DFT results

4H-SiC [P63mc], interstitial C next to interstitial H, in its lowest form at each charge by DD-r2SCAN (remark: not checked against measurements) -> min eig(Pij), elastic dipole tensor, q = +1, EF − E_VBM = 0 (positive for expansion) 12.0 eV, intermediate principal value of the force dipole tensor (elastic dipole, positive for dilation of the crystal) in the +1 charge state, EF at the valence band top 15.4 eV, largest eigenvalue of the defect force-dipole tensor at charge +1, with the Fermi level at the valence band edge (positive when the defect expands the lattice) 31.3 eV
the gas-phase dissociative ionization e⁻ + RuH(PF3)4 → Ru(PF3)4 + H⁺ + 2 e⁻ by PBE0-D3(BJ)//ωB97X-D3(BJ) (remark: not checked against measurements) -> minimum energy thermochemically required for the reaction at 0 K 16.37 eV
ordered Hf0.5Zr0.5O2 [Pc, No. 7], N interstitial, polar orthorhombic phase, Hf and Zr in alternate (001) planes, charge +3, atom: Hf with 7 O at 1.98 to 2.29 Å and 1 N at 2.38 Å, 2.4 Å from the defect by r2SCAN meta-GGA -> net Bader charge on Hf in the ground state 2.60 e, shift in the QTAIM atomic charge of Hf from its value in the defect-free crystal -0.06 e
polar dissociation of an isolated CrO2I2 molecule to CrOI2⁺ and O⁻ by electron impact by PBE0-D3(BJ)//ωB97X-D3(BJ) (remark: not checked against measurements; the double hybrid and the other functionals disagree; a ground state's spin is unsure) -> minimum energy thermochemically required for the reaction at 0 K 11.82 eV
a-HfO2 (6.7 OH/nm²), C atom (bonded to 3 H and C; one of 3 alike) of intact adsorbed tBuCOOH, coverage 0.84 per nm² by r2SCAN on r2SCAN+rVV10 geometries (remark: one small patch, and a learned potential made the glass; at best metastable, as a reacted form is lower) -> C Bader charge (ground state) -0.02 e, C Bader charge (core-hole state, incl. hole charge) -1.10 e, Bader electrons gained by the adsorbate upon core-hole creation (overestimates the charge transfer) 0.09, initial-state C 1s CLS range over like atoms (max − min) 0.23 eV
In2O3 in the amorphous phase, O atom (bonded to 4 In; 3.49 Å from the defect) (the lower in coupling of 2 such) at interstitial H (charge +1; as a hydroxyl; nearest metals In at 2.4 Å, In at 2.4 Å, In at 2.8 Å, In at 2.9 Å and In at 3.3 Å) by r2SCAN meta-GGA (remark: such values missed their lab check; a learned potential made the glass; the sign means little, as η is near 1) -> electric quadrupole coupling constant C_Q of the O-17 nucleus -2.34 MHz, quadrupole asymmetry parameter η 0.90
InGaZnO4 [P2/m, No. 10], gallium–oxygen divacancy, Ga and Zn ordered in rows, charge 0, spin 1/2, on the O site with 2 Ga and 2 Zn at a mean 1.99 Å, about C1 symmetry, nucleus: O with 2 Ga at 1.88 to 2.17 Å and 2 Zn at 1.99 to 2.00 Å, 2.55 Å from the atom with the most spin by DD-PBE0 on HSE06 geometries (remark: the sign means little, as η is near 1) -> ¹⁷O quadrupole coupling constant -2.75 MHz
a-In–Ga–Zn–O with cation ratio In:Ga:Zn = 1:3:2, 10 O atoms (those within 4 Å of the defect) at an O vacancy holding one H (charge +1; as H on metal; the missing O was bonded to 1 In and 3 Ga; nearest metals Ga at 1.6 Å, Ga at 2.3 Å, In at 2.4 Å, Ga at 2.5 Å and Ga at 3.1 Å) by r2SCAN meta-GGA (remark: not checked against measurements; a learned potential made the glass; without the cell's charged background, about 0.2 eV higher per unit of positive charge) -> average defect-induced change in the initial-state O 1s binding energy of the same atoms 0.13 eV